DFT results

DFT-PBEsol run on Rb2In2Sb2I in I4/mmm, (106) surface finished: work function = 3.55 eV
DFT-r2SCAN run on K2CoPt2S4 in C2/m finished: heat of formation = -0.82 eV per atom
r2SCAN+rVV10 run on rhombohedral InO(NO3) in R-3 finished: G-modulus = 18 GPa, tensile modulus = 45 GPa
DFT-PBEsol run on orthorhombic TaReNiB2 in Imm2 finished: net magnetization = 0.00 μB/atom